Calculations on the reaction Sc(cyclo[C(CH2)CHCHCHCH])* → Sc* + cyclo[C(CH2)CHCHCHCH]* on Al/Sc-terminated Al3Sc(111) precovered with 12.1 N per nm² (surface cell area 1.16 nm²) with rev-vdW-DF2 (remark: this method missed its lab check on clean surfaces' barriers; the surface itself rearranges; the layer rearranges into a higher form than its reference, and a lower one may exist; the layer rearranges into a lower form than its reference; the layer has a lower arrangement that the search missed; counts from the reactant's rearranged layer; the top may be too high, as its layer is in a higher form than the reactant's; may include a further rebuilding of the surface) yield a reverse activation barrier from the separately adsorbed products of 2.78 eV. With transition-state theory on HSE06-D3(BJ)//r²SCAN+rVV10, we obtain for SiH3Cl adsorbed on amorphous SiO2 surface bearing 4.1 OH groups per nm² (1.45 nm² surface unit cell, gas-phase pressure of 10 Pa) (remark: not checked against measurements; one patch of a glass that a learned potential made; the slab has a lower form) a log10 of the equilibrium fractional coverage by the intact molecule, ignoring reactions (250 °C) of -5.7. With ωB97X-D3(BJ), we obtain for gaseous WCl(NH2)⁺ (quartet, cation of: amidochlorotungsten) a Hirshfeld charge on the W atom of 0.82 e, a Hirshfeld charge on the Cl atom of 0.03 e, a Hirshfeld charge on the amido ligand of 0.16 e, a Hirshfeld spin population on the W atom of 2.92, a Hirshfeld spin population on the Cl atom of 0.08 and a Hirshfeld spin population on the amido ligand of 0.00. Calculations on the Pt-O pair (Pt(Si)–O(i)) in diamond cubic Si (charge +1, Cs symmetry, atom: the defect's O, with 2 Si as neighbours) with DFT (r2SCAN) yield an on-site force constant (stiffest axis, with all other atoms held) of 60.2 eV/Å², an on-site force constant (middle axis, with all other atoms held) of 1.63 eV/Å² and an on-site force constant (softest axis, with all other atoms held) of 1.10 eV/Å². Calculations on the first transition state in the aqueous cleavage of the Si-Si bond of Si(OH)3-SiH3 (a cluster model of silicon) by OH⁻ (2 further explicit waters, etchant at 1 mol/L, associative path; at this point: Si-O forms and H transfer) with B3LYP-D4/C-PCM yield a Si-Si distance (bond to the leaving group) of 2.335 Å, a magnitude of the imaginary frequency of 170 cm-1, a Si-O distance (forming bond) of 2.358 Å and an angle between the forming bond and the bond to the leaving group of 78 degrees. Calculations on Ge–Ge bond scission by HF2⁻ in water for the germanium model cluster Ge(GeH3)2(OH)–GeH3 (3 additional explicit water molecules, 1 M etchant, direct pathway without adduct formation) with r²SCAN-D4/SMD//B3LYP-D4 (remark: this method missed its lab check) yield a Gibbs energy of the reactant complex relative to the separated reactants (25 °C) of 15.3 kJ/mol, a Gibbs energy of the first transition state relative to the separated reactants (Ge-F forms and Ge-Ge breaks, 25 °C) of 116.2 kJ/mol, a Gibbs energy of the intermediate relative to the separated reactants (with the bond broken and a new group on the center, 25 °C) of 110.7 kJ/mol, a Gibbs energy of the second transition state relative to the separated reactants (3 H transfers, 25 °C) of 114.3 kJ/mol and a Gibbs energy of the product complex relative to the separated reactants (25 °C) of 16.4 kJ/mol. With rev-vdW-DF2 with HSE06 band edges, we obtain for a P dopant on an O site in C-type Dy2O3 (atoms exchanged with reservoirs of the pure elements) (remark: the guest's 4f shell is frozen; not checked against measurements) a formation energy with Fermi level in mid gap of 6.62 eV and a most stable charge with Fermi level in mid gap of 1 e. Calculations on a Ga dopant on an Al site in zinc-blende AlAs (neutral defects, 1 × 10²⁰ cm⁻³, 300 K, RTA) with PBEsol (partly with r²SCAN force constants) + T-matrix and Boltzmann transport (remark: the same calculation in r2SCAN missed its lab check) yield a phonon frequency (below which 50% of the heat is carried) of 1.7 THz and a phonon mean free path (below which 50% of the heat is carried) of 280 nm. With LC-ωPBE, we obtain for a Si dangling bond (backed by three O) near the interface of SiO2 on Si(001) (model 2) (2.6 Å into the amorphous SiO2 from interface 1, total charge 0, reaction: Si• + HF → Si-F + H) (remark: one path at one site in one model; the released atom ends up bonded, not free; may include a change elsewhere in the stack; the reactants have a lower arrangement; not checked against measurements) a forward barrier of 0.64 eV. With B3LYP-D4/C-PCM, we obtain for the first transition state in the aqueous cleavage of the Si-C bond of Si(OH)3-C(SiH3)3 (a cluster model of SiC or SiCO) by acid hydrolysis with H3O⁺ (3 further explicit waters, etchant at 1 mol/L, associative path; at this point: Si-O forms) a Si-C distance (bond to the leaving group) of 1.878 Å, a magnitude of the imaginary frequency of 67 cm-1, a Si-O distance (forming bond) of 2.268 Å and an angle between the forming bond and the bond to the leaving group of 85 degrees. Calculations on an O vacancy in amorphous In-Ga-Zn oxide (In:Ga:Zn = 4:2:3) (mean over 3 sites with 2 In + 2 Zn around the O site) with hybrid DFT (HSE06) (remark: a learned potential made the glass; not checked against measurements; the RPA puts such levels lower in energy; leaves out sites that trap nothing; some of its traps are shallow in r2SCAN, and may ionise in a larger cell) yield a transition level below conduction band (+2/0) of -0.39 eV and a transition level below conduction band (+2/0, after any downhill hop at each charge) of -0.59 eV. With DFT (PBEsol), we obtain for the band of the antisymmetric C-H stretch of CH3 bonded to N (the higher in wavenumber of 2 such; one mode per cell) at the reacting site after the step N-H* + Hf(NEtMe)4 → N-Hf(NEtMe)3* + HNEtMe on β-Si3N4(0001) with 6.0 NH2 and 6.0 NH per nm² (1.5 nm² cell) (remark: not checked against measurements; the product may have lower forms; rough, from few k-points) an infrared intensity (per cell, summed over both in-plane directions) of 20 km/mol.